molybdenum phosphide (P-6m2, hexagonal), unsupported Ø 1.2 nm nanowire with [10-10] axial orientation, made, periodic Mo₂₂P₂₂ cell of 44 atoms, current parallel to the wire, at 300 K by r2SCAN (remark: not checked against measurements; magnetic here, unlike the bulk, perhaps spuriously; functionals differ widely on its moments; the k-mesh may miscount a channel) → ballistic conductance (Fermi level shifted by -0.2 eV) 3.33 G₀, ballistic conductance (Fermi level shifted by -0.1 eV) 2.91 G₀, ballistic conductance (Fermi level shifted by +0.1 eV) 2.62 G₀, ballistic conductance (Fermi level shifted by +0.2 eV) 1.91 G₀
rhodium aluminide (Pm-3m, cubic), unsupported Ø 1.16 nm nanowire with [100] axial orientation, made, periodic Al₁₂Rh₁₂ cell of 24 atoms, current parallel to the wire, at 300 K by PBEsol + non-self-consistent spin-orbit coupling on rescaled r2SCAN geometries (remark: not checked against measurements) → ballistic conductance 10.3 G₀, ballistic conductance per cross-sectional area 0.754 ×10¹⁵ S/m², ratio to the bulk's ballistic conductance per area 1.58, ratio to the bulk's conductivity (at the same constant relaxation time) 1.17
molybdenum (Im-3m, cubic), unsupported Ø 0.75 nm nanowire with [100] axial orientation, made, 9 atoms per unit cell, T = 300 K, transport along the wire axis by RPBE on rescaled r2SCAN geometries (remark: not checked against measurements; functionals differ widely on its moments) → ballistic conductance 14.0 G₀, ballistic conductance per cross-sectional area 2.39 ×10¹⁵ S/m², ratio to the bulk's ballistic conductance per area 1.92, ratio to the bulk's conductivity (at the same constant relaxation time) 1.36
osmium (P6₃/mmc, hexagonal), unsupported Ø 0.55 nm nanowire with [10-10] axial orientation, made, 8 atoms per unit cell, T = 300 K, transport along the wire axis by RPBE on rescaled r2SCAN geometries (remark: not checked against measurements; functionals differ widely on its moments; its moments gain little, and may vanish with more k-points) → ballistic conductance (Fermi level shifted by -0.2 eV) 2.55 G₀, ballistic conductance (Fermi level shifted by -0.1 eV) 3.83 G₀, ballistic conductance (Fermi level shifted by +0.1 eV) 4.82 G₀, ballistic conductance (Fermi level shifted by +0.2 eV) 4.80 G₀
nickel monosilicide (Pnma, orthorhombic), unsupported Ø 1.07 nm nanowire with [001] axial orientation, made, periodic Ni₂₁Si₂₁ cell of 42 atoms, current parallel to the wire, at 300 K by RPBE on rescaled r2SCAN geometries (remark: not checked against measurements; partly reconstructed from the ideal cut) → ballistic conductance (Fermi level shifted by -0.2 eV) 2.42 G₀, ballistic conductance (Fermi level shifted by -0.1 eV) 2.78 G₀, ballistic conductance (Fermi level shifted by +0.1 eV) 2.44 G₀, ballistic conductance (Fermi level shifted by +0.2 eV) 2.80 G₀
AlIr (Pm-3m, cubic), unsupported Ø 0.96 nm nanowire with [111] axial orientation, made, periodic Al₁₄Ir₁₄ cell of 28 atoms, current parallel to the wire, at 300 K by r2SCAN (remark: not checked against measurements; magnetic here, unlike the bulk, perhaps spuriously; functionals differ widely on its moments; another spin state competes; the k-mesh may miscount a channel) → ballistic conductance 3.75 G₀, ballistic conductance per cross-sectional area 0.401 ×10¹⁵ S/m², ratio to the bulk's ballistic conductance per area 1.30, ratio to the bulk's conductivity (at the same constant relaxation time) 0.561, share of the ballistic conductance in the majority spin channel 29 %
Au (Fm-3m), free-standing 1.31 nm diameter [111] nanowire, 55 atoms per repeat, 300 K, current along the wire by RPBE on rescaled r2SCAN geometries (remark: not checked against measurements) → ballistic conductance 12.8 G₀, ballistic conductance per cross-sectional area 0.707 ×10¹⁵ S/m², ratio to the bulk's ballistic conductance per area 0.864, ratio to the bulk's conductivity (at the same constant relaxation time) 0.509
zirconium nitride (Fm-3m, cubic), unsupported Ø 0.61 nm nanowire with [110] axial orientation, made, periodic Zr₄N₄ cell of 8 atoms, current parallel to the wire, at 300 K by PBEsol on rescaled r2SCAN geometries (remark: not checked against measurements; gapped, so only thermal carriers conduct and the value is very unsure) → ballistic conductance 0.145 G₀, ballistic conductance per cross-sectional area 0.0382 ×10¹⁵ S/m², ratio to the bulk's ballistic conductance per area 0.0334, ratio to the bulk's conductivity (at the same constant relaxation time) 0.0053
titanium aluminide (P4/mmm, tetragonal), unsupported Ø 0.45 nm nanowire with [001] axial orientation, made, indices of the four-atom cell, 4 atoms per repeat, as Al2Ti2, 300 K, current along the wire by RPBE on rescaled r2SCAN geometries (remark: not checked against measurements) → ballistic conductance (Fermi level shifted by -0.2 eV) 1.88 G₀, ballistic conductance (Fermi level shifted by -0.1 eV) 1.51 G₀, ballistic conductance (Fermi level shifted by +0.1 eV) 2.12 G₀, ballistic conductance (Fermi level shifted by +0.2 eV) 3.65 G₀
TiSi2 (Fddd), free-standing 0.47 nm diameter [100] nanowire, with a the shortest axis and c the longest, 6 atoms per repeat, as Ti2Si4, 300 K, current along the wire by r2SCAN (remark: not checked against measurements; partly reconstructed from the ideal cut; magnetic here, unlike the bulk, perhaps spuriously; another spin state competes; gapped, so only thermal carriers conduct and the value is very unsure) → ballistic conductance 0.0034 G₀, ballistic conductance per cross-sectional area 0.0015 ×10¹⁵ S/m², ratio to the bulk's ballistic conductance per area 0.0022, ratio to the bulk's conductivity (at the same constant relaxation time) 0.0005
cobalt monosilicide (P2₁3, cubic), unsupported Ø 0.75 nm nanowire with [111] axial orientation, made, periodic Co₁₆Si₁₆ cell of 32 atoms, current parallel to the wire, at 300 K by RPBE on rescaled r2SCAN geometries (remark: not checked against measurements; partly reconstructed from the ideal cut; a lower magnetic state may have been missed) → ballistic conductance 1.58 G₀, ballistic conductance per cross-sectional area 0.268 ×10¹⁵ S/m², ratio to the bulk's ballistic conductance per area 3.47, ratio to the bulk's conductivity (at the same constant relaxation time) 2.06, share of the ballistic conductance in the majority spin channel 47 %
molybdenum disilicide (I4/mmm, tetragonal), unsupported Ø 0.95 nm nanowire with [110] axial orientation, made, periodic Mo₈Si₁₆ cell of 24 atoms, current parallel to the wire, at 300 K by PBEsol + non-self-consistent spin-orbit coupling on rescaled r2SCAN geometries (remark: not checked against measurements; partly reconstructed from the ideal cut; functionals differ widely on its moments; the k-mesh may miscount a channel) → ballistic conductance (Fermi level shifted by -0.2 eV) 2.07 G₀, ballistic conductance (Fermi level shifted by -0.1 eV) 2.73 G₀, ballistic conductance (Fermi level shifted by +0.1 eV) 4.06 G₀, ballistic conductance (Fermi level shifted by +0.2 eV) 3.62 G₀
niobium (Im-3m, cubic), unsupported Ø 0.49 nm nanowire with [111] axial orientation, made, 3 atoms per unit cell, T = 300 K, transport along the wire axis by PBEsol + non-self-consistent spin-orbit coupling on rescaled r2SCAN geometries (remark: not checked against measurements; functionals differ widely on its moments) → ballistic conductance 4.46 G₀, ballistic conductance per cross-sectional area 1.85 ×10¹⁵ S/m², ratio to the bulk's ballistic conductance per area 0.965, ratio to the bulk's conductivity (at the same constant relaxation time) 0.773
tantalum nitride (P-6m2, hexagonal), unsupported Ø 0.73 nm nanowire with [10-10] axial orientation, made, periodic Ta₁₀N₁₀ cell of 20 atoms, current parallel to the wire, at 300 K by PBEsol on rescaled r2SCAN geometries (remark: not checked against measurements) → ballistic conductance (Fermi level shifted by -0.2 eV) 1.40 G₀, ballistic conductance (Fermi level shifted by -0.1 eV) 1.36 G₀, ballistic conductance (Fermi level shifted by +0.1 eV) 0.988 G₀, ballistic conductance (Fermi level shifted by +0.2 eV) 0.992 G₀
dimolybdenum nitride (I4₁/amd, tetragonal), unsupported Ø 0.48 nm nanowire with [001] axial orientation, made, periodic Mo₈N₄ cell of 12 atoms, current parallel to the wire, at 300 K by r2SCAN (remark: not checked against measurements; magnetic here, unlike the bulk, perhaps spuriously) → ballistic conductance 2.08 G₀, ballistic conductance per cross-sectional area 0.890 ×10¹⁵ S/m², ratio to the bulk's ballistic conductance per area 1.04, ratio to the bulk's conductivity (at the same constant relaxation time) 1.38, share of the ballistic conductance in the majority spin channel 52 %
NiAl (Pm-3m), free-standing 1.49 nm diameter [111] nanowire, 74 atoms per repeat, as Al37Ni37, 300 K, current along the wire by RPBE on rescaled r2SCAN geometries (remark: not checked against measurements) → ballistic conductance (Fermi level shifted by -0.2 eV) 13.8 G₀, ballistic conductance (Fermi level shifted by -0.1 eV) 18.5 G₀, ballistic conductance (Fermi level shifted by +0.1 eV) 18.3 G₀, ballistic conductance (Fermi level shifted by +0.2 eV) 16.7 G₀
platinum (Fm-3m, cubic), unsupported Ø 1.26 nm nanowire with [110] axial orientation, made, 23 atoms per unit cell, T = 300 K, transport along the wire axis by PBEsol (remark: not checked against measurements) → ballistic conductance 22.8 G₀, ballistic conductance per cross-sectional area 1.42 ×10¹⁵ S/m², ratio to the bulk's ballistic conductance per area 0.663, ratio to the bulk's conductivity (at the same constant relaxation time) 0.521
titanium nitride (Fm-3m, cubic), unsupported Ø 0.48 nm nanowire with [100] axial orientation, made, periodic Ti₄N₄ cell of 8 atoms, current parallel to the wire, at 300 K by RPBE on rescaled r2SCAN geometries (remark: not checked against measurements) → ballistic conductance 3.00 G₀, ballistic conductance per cross-sectional area 1.27 ×10¹⁵ S/m², ratio to the bulk's ballistic conductance per area 1.16, ratio to the bulk's conductivity (at the same constant relaxation time) 0.989
rhodium (Fm-3m, cubic), unsupported Ø 0.44 nm nanowire with [110] axial orientation, made, 3 atoms per unit cell, T = 300 K, transport along the wire axis by r2SCAN (remark: not checked against measurements; the relaxation wasn't fully converged; magnetic here, unlike the bulk, perhaps spuriously) → ballistic conductance 3.69 G₀, ballistic conductance per cross-sectional area 1.86 ×10¹⁵ S/m², ratio to the bulk's ballistic conductance per area 0.806, ratio to the bulk's conductivity (at the same constant relaxation time) 0.770, share of the ballistic conductance in the majority spin channel 57 %
ruthenium (P6₃/mmc, hexagonal), unsupported Ø 0.49 nm nanowire with [0001] axial orientation, made, 6 atoms per unit cell, T = 300 K, transport along the wire axis by r2SCAN (remark: not checked against measurements; magnetic here, unlike the bulk, perhaps spuriously) → ballistic conductance (Fermi level shifted by -0.2 eV) 3.21 G₀, ballistic conductance (Fermi level shifted by -0.1 eV) 3.52 G₀, ballistic conductance (Fermi level shifted by +0.1 eV) 4.00 G₀, ballistic conductance (Fermi level shifted by +0.2 eV) 4.14 G₀
WC (P-6m2), free-standing 1.06 nm diameter [0001] nanowire, 24 atoms per repeat, as W12C12, 300 K, current along the wire by PBEsol on rescaled r2SCAN geometries (remark: not checked against measurements; functionals differ widely on its moments) → ballistic conductance (Fermi level shifted by -0.2 eV) 10.3 G₀, ballistic conductance (Fermi level shifted by -0.1 eV) 8.51 G₀, ballistic conductance (Fermi level shifted by +0.1 eV) 9.99 G₀, ballistic conductance (Fermi level shifted by +0.2 eV) 9.85 G₀
NbAs (I41md), free-standing 0.44 nm diameter [100] nanowire, 3 atoms per repeat, as NbAs2, 300 K, current along the wire by RPBE on rescaled r2SCAN geometries (remark: not checked against measurements; very sensitive to the Fermi level) → ballistic conductance 1.14 G₀, ballistic conductance per cross-sectional area 0.568 ×10¹⁵ S/m², ratio to the bulk's ballistic conductance per area 10.6, ratio to the bulk's conductivity (at the same constant relaxation time) 8.35, share of the ballistic conductance in the majority spin channel 99 %
cobalt (P6₃/mmc, hexagonal), unsupported Ø 0.43 nm nanowire with [10-10] axial orientation, made, 6 atoms per unit cell, T = 300 K, transport along the wire axis by r2SCAN on rescaled PBEsol geometries (remark: not checked against measurements; a lower magnetic state may have been missed) → ballistic conductance 2.02 G₀, ballistic conductance per cross-sectional area 1.05 ×10¹⁵ S/m², ratio to the bulk's ballistic conductance per area 1.02, ratio to the bulk's conductivity (at the same constant relaxation time) 1.58, share of the ballistic conductance in the majority spin channel 74 %
tungsten (Im-3m, cubic), unsupported Ø 0.8 nm nanowire with [110] axial orientation, made, 14 atoms per unit cell, T = 300 K, transport along the wire axis by PBEsol on rescaled r2SCAN geometries (remark: not checked against measurements; functionals differ widely on its moments; the k-mesh may miscount a channel) → ballistic conductance 6.31 G₀, ballistic conductance per cross-sectional area 0.991 ×10¹⁵ S/m², ratio to the bulk's ballistic conductance per area 1.09, ratio to the bulk's conductivity (at the same constant relaxation time) 0.326
tantalum (Im-3m, cubic), unsupported Ø 1.06 nm nanowire with [100] axial orientation, made, 16 atoms per unit cell, T = 300 K, transport along the wire axis by r2SCAN (remark: not checked against measurements; magnetic here, unlike the bulk, perhaps spuriously; another spin state competes) → ballistic conductance (Fermi level shifted by -0.2 eV) 11.6 G₀, ballistic conductance (Fermi level shifted by -0.1 eV) 10.4 G₀, ballistic conductance (Fermi level shifted by +0.1 eV) 12.8 G₀, ballistic conductance (Fermi level shifted by +0.2 eV) 14.9 G₀
platinum silicide (Pnma, orthorhombic), unsupported Ø 0.64 nm nanowire with [100] axial orientation, made, periodic Pt₆Si₆ cell of 12 atoms, current parallel to the wire, at 300 K by PBEsol + non-self-consistent spin-orbit coupling on rescaled r2SCAN geometries (remark: not checked against measurements; partly reconstructed from the ideal cut) → ballistic conductance (Fermi level shifted by -0.2 eV) 1.50 G₀, ballistic conductance (Fermi level shifted by -0.1 eV) 0.453 G₀, ballistic conductance (Fermi level shifted by +0.1 eV) 0.333 G₀, ballistic conductance (Fermi level shifted by +0.2 eV) 1.57 G₀
niobium phosphide (I4₁md, tetragonal), unsupported Ø 0.99 nm nanowire with [100] axial orientation, made, periodic Nb₈P₈ cell of 16 atoms, current parallel to the wire, at 300 K by r2SCAN (remark: not checked against measurements; magnetic here, unlike the bulk, perhaps spuriously) → ballistic conductance (Fermi level shifted by -0.2 eV) 3.04 G₀, ballistic conductance (Fermi level shifted by -0.1 eV) 2.98 G₀, ballistic conductance (Fermi level shifted by +0.1 eV) 2.68 G₀, ballistic conductance (Fermi level shifted by +0.2 eV) 3.89 G₀
tantalum arsenide (I4₁md, tetragonal), unsupported Ø 1.01 nm nanowire with [100] axial orientation, made, periodic Ta₈As₈ cell of 16 atoms, current parallel to the wire, at 300 K by RPBE on rescaled r2SCAN geometries (remark: not checked against measurements; partly reconstructed from the ideal cut) → ballistic conductance (Fermi level shifted by -0.2 eV) 3.47 G₀, ballistic conductance (Fermi level shifted by -0.1 eV) 2.44 G₀, ballistic conductance (Fermi level shifted by +0.1 eV) 2.43 G₀, ballistic conductance (Fermi level shifted by +0.2 eV) 3.33 G₀
tantalum phosphide (I4₁md, tetragonal), unsupported Ø 0.49 nm nanowire with [100] axial orientation, made, periodic Ta₂P₂ cell of 4 atoms, current parallel to the wire, at 300 K by r2SCAN (remark: not checked against measurements; another spin state competes) → ballistic conductance (Fermi level shifted by -0.2 eV) 1.51 G₀, ballistic conductance (Fermi level shifted by -0.1 eV) 0.488 G₀, ballistic conductance (Fermi level shifted by +0.1 eV) 0.474 G₀, ballistic conductance (Fermi level shifted by +0.2 eV) 2.46 G₀
tungsten disilicide (I4/mmm, tetragonal), unsupported Ø 1.65 nm nanowire with [110] axial orientation, made, periodic W₂₄Si₄₈ cell of 72 atoms, current parallel to the wire, at 300 K by r2SCAN (remark: not checked against measurements; magnetic here, unlike the bulk, perhaps spuriously; functionals differ widely on its moments; its moments gain little, and may vanish with more k-points; the k-mesh may miscount a channel) → ballistic conductance 4.51 G₀, ballistic conductance per cross-sectional area 0.164 ×10¹⁵ S/m², ratio to the bulk's ballistic conductance per area 1.25, ratio to the bulk's conductivity (at the same constant relaxation time) 0.284, share of the ballistic conductance in the majority spin channel 65 %
iridium (Fm-3m, cubic), unsupported Ø 0.65 nm nanowire with [100] axial orientation, made, 9 atoms per unit cell, T = 300 K, transport along the wire axis by r2SCAN (remark: not checked against measurements; magnetic here, unlike the bulk, perhaps spuriously; functionals differ widely on its moments; its moments gain little, and may vanish with more k-points; a lower magnetic state may have been missed) → ballistic conductance 3.48 G₀, ballistic conductance per cross-sectional area 0.808 ×10¹⁵ S/m², ratio to the bulk's ballistic conductance per area 0.399, ratio to the bulk's conductivity (at the same constant relaxation time) 0.200, share of the ballistic conductance in the majority spin channel 44 %
AlPt (P2₁3, cubic), unsupported Ø 1.46 nm nanowire with [111] axial orientation, made, periodic Al₄₉Pt₄₉ cell of 98 atoms, current parallel to the wire, at 300 K by PBEsol on rescaled r2SCAN geometries (remark: not checked against measurements; the k-mesh may miscount a channel) → ballistic conductance 6.73 G₀, ballistic conductance per cross-sectional area 0.311 ×10¹⁵ S/m², ratio to the bulk's ballistic conductance per area 1.49, ratio to the bulk's conductivity (at the same constant relaxation time) 0.788